DFT results

* Mo(CO)5 on β-Mo2N(001) with both Mo and N atoms in the terminating layer: RPBE//rev-vdW-DF2 (remark: the same calculation in rev-vdW-DF2 missed its lab check) formation energy ΔE<sub>f</sub> with respect to solid molybdenum and gaseous CH<sub>4</sub>, H<sub>2</sub>O and H<sub>2</sub> 8.17 eV
* interstitial O in non-crystalline In<sub>2</sub>O<sub>3</sub>, at a site where it rests at charge 0 as a peroxide ion, with O bonded to In at 2.23 Å, In at 2.31 Å, In at 2.49 Å, and O bonded to In at 2.16 Å, In at 2.43 Å, Fermi level at the conduction band minimum, against ½O2: HISS (remark: a learned potential made the glass; not checked against measurements, and a related check on crystals missed; a single hole may be bound too weakly; one site in one model) E<sub>form</sub>, charge state -1 0.48 eV
* CHOH/Ru(10-15) adsorption system: RPBE//rev-vdW-DF2 (remark: the same calculation in rev-vdW-DF2 missed its lab check) formation energy referenced to gas-phase CH<sub>4</sub>, H<sub>2</sub>O and H<sub>2</sub> 1.50 eV
* atomic Al adsorbed on Al-terminated θ-CuAl2(001) precovered with 2.7 dmap per nm², 1.83 nm² cell, dmap: 1-dimethylamino-2-propoxide: rev-vdW-DF2 (remark: this method missed its lab check on clean surfaces; the surface itself rearranges; the search may have missed a lower arrangement of the layer) E<sub>f</sub> vs. bulk Al 0.30 eV
* Co(CH<sub>3</sub>N(CH<sub>3</sub>)CH<sub>2</sub>CHN(CH<sub>3</sub>)CH<sub>3</sub>) adspecies on (0001)-oriented Co: rev-vdW-DF2 (remark: this method missed its lab check) formation energy ΔE<sub>f</sub> with respect to solid cobalt and gaseous CH<sub>4</sub>, NH<sub>3</sub> and H<sub>2</sub> 5.46 eV
* O_i in a-In-Ga-O (In:Ga = 1:1), at a site where it rests at charge 0 as a peroxide ion, with O bonded to Ga at 1.95 Å, and O bonded to Ga at 1.92 Å, Ga at 1.96 Å, Fermi level at the conduction band minimum, against ½O2: HSE06 (relaxed in HSE06) (remark: a learned potential made the glass; not checked against measurements, and a related check on crystals missed; one site in one model) E<sub>form</sub>, charge state 0 0.92 eV, E<sub>form</sub>, charge state -1 0.06 eV, E<sub>form</sub>, charge state -2 -1.01 eV
* one F atom replacing one O atom in amorphous Ga-Zn oxide (Ga:Zn atomic ratio 1:1), O site, d(O–Ga) = 1.83, 1.84 Å and d(O–Zn) = 1.98 Å in the pristine structure, E<sub>F</sub> = E<sub>CBM</sub>, chemical potentials from ½F<sub>2</sub> and ½O<sub>2</sub>: HISS (remark: a learned potential made the glass; not checked against measurements; one site in one model) E<sub>form</sub>, charge state +1 1.03 eV, E<sub>form</sub>, charge state -1 0.58 eV
* CHCHCCCH<sub>2</sub>CHC/Ir(111) adsorption system: rev-vdW-DF2 (remark: this method missed its lab check) reaction energy of formation from gaseous CH<sub>4</sub> and gaseous H<sub>2</sub> 6.15 eV
* Rh(C<sub>2</sub>H<sub>5</sub>)(PF<sub>3</sub>)<sub>2</sub>/Rh(111) adsorption system: rev-vdW-DF2 (remark: this method missed its lab check; some starts fell apart, so it may be short-lived) formation energy referenced to solid Rh and gas-phase CH<sub>4</sub>, HF, PH<sub>3</sub> and H<sub>2</sub> -3.88 eV
* SiClCH2CHCH2 adsorbed on the Co/Si termination of CoSi(100): RPBE//rev-vdW-DF2 (remark: the same calculation in rev-vdW-DF2 missed its lab check) E<sub>f</sub> (vs. CH<sub>4</sub>(g), SiH<sub>4</sub>(g), HCl(g), H<sub>2</sub>(g)) 1.81 eV
* one N atom replacing one O atom in amorphous In-Zn oxide (In:Zn atomic ratio 2:1), mean over 6 sites with 4 In around the defect's anion, Fermi level at the conduction band minimum, against ½N2 and ½O2: HSE06 hybrid DFT (remark: a learned potential made the glass; not checked against measurements, and a related check on crystals missed) E<sub>form</sub>, charge state -1 4.47 eV
* Mo(CH3NCH2) adsorbed on Mo(321): optB88-vdW//rev-vdW-DF2 (remark: the same calculation in rev-vdW-DF2 missed its lab check) formation energy ΔE<sub>f</sub> with respect to solid molybdenum and gaseous CH<sub>4</sub>, NH<sub>3</sub> and H<sub>2</sub> 0.91 eV